First-principles data

| Compound | Symmetry | Method | Mean bond length at the B site for 4-fold coordination [Å] |
|---|---|---|---|
| Al10 B1 Ga1 N12 | P1 | GGA-PBE | 1.669 |
| B1 In1 N2 | Cm | GGA-PBE | 1.707 |